* BaCeAuTe<sub>3</sub> (barium cerium gold telluride) (space group Cmcm, orthorhombic): SevenNet-0 (machine-learned potential) E<sub>form</sub> -1.3 eV/atom